crystal, functional, remark, log10 of the forward rate constant in s⁻¹ (200 °C), log10 of the forward rate constant in s⁻¹ (300 °C), log10 of the forward rate constant in s⁻¹ (400 °C), "log10 of the backward rate constant in s⁻¹ (300 °C, per site at unit coverages)", log10 of the reaction probability per collision from the gas (300 °C)
the reaction PF3* → PF2* + F* on Si-terminated NiSi2(111), harmonic transition-state theory on optB88-vdW//rev-vdW-DF2, the same calculation in rev-vdW-DF2 missed its lab check on barriers, 4.4, 5.8, 6.8, -2.7, -6.9